Computed values

Calculations on V3Ru3Si2 in R32 with r2SCAN+rVV10 yield a frequency of the highest vanadium-51 nuclear quadrupole resonance (NQR) line of 0.11 MHz.
With r²SCAN, we obtain for CsAuS in Cmcm (remark: without LO-TO splitting) a highest phonon wavenumber at q = 0 (without LO–TO splitting) of 327 cm-1.